DFT results

rhombohedral MgFeCo$_{3}$O$_{8}$ [R$\bar{3}$m], point defect $\mathrm{Vac_{O}}^{0}$ (4-fold site), supercell size: 26 atoms; PBEsol; mean radial shift ⟨Δr⟩ of the defect's first neighbours (negative if inward): 0.041 Å; maximum host-atom displacement: 0.238 Å
monoclinic Ba$_{2}$Zr$_{6}$O$_{13}$ [C2/m], point defect $\mathrm{Vac_{Ba}}^{0}$, supercell size: 42 atoms; r2SCAN; mean radial shift ⟨Δr⟩ of the defect's first neighbours (negative if inward): 0.196 Å; maximum host-atom displacement: 0.341 Å